First-principles data

At the HSE06 level, interstitial O near the interface of SiO<sub>2</sub> on the polar faces of Al<sub>0.25</sub>Ga<sub>0.75</sub>N (0.3 Å into the amorphous SiO2 from interface 2, the N face, (000-1), of Al0.25Ga0.75N against SiO2, bonded to 1 Ga + 1 O + 1 Si at charge +2, bonded to 1 Ga + 1 Si at charge -2) (remark: one site in one model; the defect moves or rebonds away from this site; this method missed its lab check; includes rebonding) shows a position of the vertical +1 → 0 level above the top of the valence band of Al<sub>0.25</sub>Ga<sub>0.75</sub>N of 1.94 eV, a relaxation energy after the vertical transition from charge +1 to 0 of 1.85 eV and a mass-weighted distortion ΔQ (+1/0) of 3.9 amu^½ Å.
According to HSE06, a Ga-site vacancy close to the interface of Si<sub>3</sub>N<sub>4</sub> on the polar Al<sub>0.25</sub>Ga<sub>0.75</sub>N faces (interface 2: N-polar Al<sub>0.25</sub>Ga<sub>0.75</sub>N(000-1) against Si<sub>3</sub>N<sub>4</sub>, site 3.9 Å into Al<sub>0.25</sub>Ga<sub>0.75</sub>N with 4 N neighbours) (remark: one site in one model; a nearby site is lower; a lower state of another sort isn't counted; the defect moves or rebonds away from this site; this method missed its lab check; includes rebonding) has a position of the vertical -1 → -2 level above the top of the valence band of Al<sub>0.25</sub>Ga<sub>0.75</sub>N of 2.84 eV, a relaxation energy after the vertical transition from charge -1 to -2 of 0.93 eV, a position of the vertical -2 → -1 level above the top of the valence band of Al<sub>0.25</sub>Ga<sub>0.75</sub>N of 1.35 eV, a relaxation energy after the vertical transition from charge -2 to -1 of 0.56 eV and a mass-weighted distortion ΔQ (-1/-2) of 20.6 amu^½ Å.